First-principles data

hybrid DFT (HSE06) run on rutile tin(IV) oxide in P4_2/mnm, #136, Fe_Sn defect, charge +1, spin 3/2, about D2h symmetry, nucleus: Fe with 6 O at 1.90 to 1.93 Å, part of the defect and with the most spin (remark: transition-metal guests' couplings missed their lab check; the ground state is unsure; the orbital term is left out, and may be large) finished: isotropic hyperfine constant a of iron-57 = -15.0 MHz, ⁵⁷Fe dipolar hyperfine parameter A_dip (A∥ = A_iso + 2A_dip) = 0.53 MHz
r2SCAN+rVV10 run on bare Cu(111), reaction HfCpCl3 → HfCl3* + C5H5* (HfCpCl3 = trichloro(cyclopentadienyl)hafnium) at a full inhibitor layer of aniline (bound by aniline → C6H6N* + ½ H2; 5.4 per nm²), less one molecule per cell,, 1.48 nm² cell finished: shortest of the 5 reacting Hf–C distances at the transition state = 3.43 angstrom, reacting Hf-C distance at the transition state, longest of 5 = 4.24 angstrom, C–Cu distance between the reacting atoms in the transition state = 2.48 angstrom
LAK + Boltzmann transport with a constant mean free path run on tetragonal CoNb4Si in P4/mcc, #124, r²SCAN geometry (remark: the same calculation in r2SCAN missed its lab check; a component's sign depends on the scattering that is assumed) finished: weak-field ordinary Hall coefficient at 295 K with the magnetic field along the a axis = 2.25 ×10⁻¹⁰ m³/C, low-field ordinary Hall coefficient R_H at 295 K for B ∥ c = 1.00 ×10⁻¹⁰ m³/C, directional mean of the ordinary Hall coefficient for ω_cτ ≪ 1 at 295 K (R_H < 0 for electrons) = 1.83 ×10⁻¹⁰ m³/C
r2SCAN+rVV10 run on Co(0001), with a full layer of H in fcc hollows, H2 adsorbed, 0.84 nm² cell finished: adsorption-induced change in cell dipole moment, positive with the positive end outward = 0.00 e Å, Φ(with adsorbate) − Φ(without adsorbate) = 0.00 eV, ΔZPE for adsorption = 0.02 eV, adsorption entropy from harmonic vibrational frequencies at 250 °C and 1 bar = -44 J/(mol K)
r2SCAN-D4//ωB97X-D3(BJ) run on gas-phase SrI homolysis to Sr and I (remark: not checked against measurements; the neutral has a lower form) finished: ΔE_diss(0 K) = 3.23 eV
transition-state theory with Eckart tunneling on ωB97M-V//ωB97X-D3(BJ) run on the gas-phase reaction Al(CH3CH(CH3)O)(CH3)2 + B(OH)(OSiH3)2 → Al(OB(OSiH3)2)(CH3CH(CH3)O)(CH3) + CH4, second reactant: a molecular model of boron's hydroxyl; surface modeled: silica (remark: not checked against measurements; overstated, as the saddle lies below the reactants) finished: log10 of the reaction efficiency k/k_coll at 100 °C in the high-pressure limit = -6.6, log10 of the reaction efficiency k/k_coll at 200 °C in the high-pressure limit = -6.9, log10 of the reaction efficiency k/k_coll at 300 °C in the high-pressure limit = -7.0, log10 of the reaction efficiency k/k_coll at 400 °C in the high-pressure limit = -7.1
PBEsol on HSE06 geometries run on nitrogen-containing SiO2 on the (001) surface of silicon, regular Si-Si bond with added H (charge -1; 1.2 Å into the Si from the interface; nearest its centre are H at 0.5 Å, Si at 2.0 Å and O at 2.5 Å) in a stack (remark: atoms' shifts narrowly missed their lab check; one small model of the interface; atoms move off their sites) finished: mean initial-state Si 2p core-electron binding energy shift (ΔCEBE) induced by the defect on 2 atoms lying 4.7 Å from its centre = -0.51 eV, initial-state O 1s binding energy shift due to the defect, for a single atom 4.8 Å from the defect centre = -0.25 eV, initial-state Si 2p binding energy shift due to the defect, for a single atom 5.3 Å from the defect centre = -0.50 eV, initial-state Si 2p binding energy shift due to the defect, for a single atom 5.6 Å from the defect centre = -0.42 eV
PBE0-D3(BJ)//ωB97X-D3(BJ) run on electron-induced dipolar dissociation of gaseous TiH2F into F⁻ and rearranged TiH2⁺ (remark: not checked against measurements) finished: 0 K thermochemical limit for the reaction = 9.80 eV
DFT (PBEsol) run on B3 aluminium arsenide, interstitial phosphorus diffusion, path: the lowest for long-range travel, charge +1 (remark: a rival form or path lies close; not checked against measurements) finished: lowest eigenvalue of the saddle-point elastic dipole tensor relative to the orientation-averaged ground state (positive for lattice expansion) = -3.8 eV, middle eigenvalue of ΔP = P_saddle − ⟨P_ground state⟩, with ⟨ ⟩ the average over orientations (positive for lattice expansion) = -2.9 eV, max. principal value of the migration dipole tensor, transition state minus orientational average of the ground state (> 0 for expansion) = 7.1 eV
HISS run on a Ge dangling bond (backed by two Ge and one O) with added Cl near the interface of HfO2 on Ge(001), 0.3 Å into the Ge from interface 2, the lower (001) face of Ge against HfO2 (remark: one site in one model; the site was built around H, so may be tight; a lower structure may be missing; not checked against measurements) finished: Cl binding energy at fixed charge state q = 0 (free-atom reference, positive = bound) = 2.30 eV, E_b vs. free Cl atom (E_F = E_V of Ge, positive if bound) = 2.30 eV, E_b vs. free Cl atom (E_F at Ge midgap, positive if bound) = 2.11 eV, E_b vs. free Cl atom (E_F = E_C of Ge, positive if bound) = 1.65 eV
ωB97M-V without VV10//ωB97X-D3(BJ) run on gaseous B(OH)3, name: trihydroxyborane finished: permanent dipole moment = 0.01 D
PBEsol on r2SCAN geometries run on cubic wolfram (W) in Pm-3n, #223, cobalt diffusion via vacancies, on the W sublattice, in a pair with one W vacancy (remark: the same calculation in r2SCAN missed its lab check on differences between solutes) finished: E_a for diffusion, equilibrium c_v = 6.54 eV, diffusion activation energy at constant vacancy concentration = 2.79 eV
DFT (r2SCAN) run on N dopant at the O site of amorphous In-Ga-O with cation ratio In:Ga = 1:2, Fermi level at the conduction band edge, reference states ½N2 and ½O2, oxygen site with original nearest neighbors Ga (1.82 Å) and In (2.10, 2.21 Å) (remark: a learned potential made the glass; not checked against measurements, and a related check on crystals missed; one site in one model) finished: defect formation energy, q = +1 = 6.00 eV, defect formation energy, q = -1 = 3.94 eV
r2SCAN+rVV10 run on one Cu atom on free-standing monolayer h-BN with a single B vacancy whose 3 rim atoms are replaced by O, at the highest point of the minimum-energy path through the sheet finished: perpendicular distance from the mid-plane of the sheet = 0.52 angstrom, Bader charge of Cu = 0.68 e, atomic moment of copper by Hirshfeld analysis = 0.13 Bohr magnetons, net magnetic moment (spin) = 1 Bohr magnetons, distance of closest approach between Cu and O atoms = 1.84 angstrom, distance of closest approach between Cu and B atoms = 2.28 angstrom
rev-vdW-DF2//r2SCAN+rVV10 run on amorphous TiO2 with 4.1 OH/nm², reaction O-H* + Hf(NMe2)4 → O-Hf(NMe2)3* + HNMe2 (Hf(NMe2)4 = tetrakis(dimethylamido)hafnium) at a full inhibitor layer of 3-hexyne (bound by hexyne + H* → C6H11*; 2.7 per nm²), A = 1.46 nm² per cell (remark: not checked against measurements; one patch of a glass that a learned potential made) finished: overall reaction energy, separated reactants to separated products = -0.22 eV
RPBE on rescaled r2SCAN geometries run on Mo in Im-3m, free-standing 3 nm thick (111) film, 33 atomic layers (remark: not checked against measurements) finished: E − E_bulk per atom at 0 K = 0.186 eV per atom, excess energy per unit nominal surface area at 0 K = 2.81 J/m²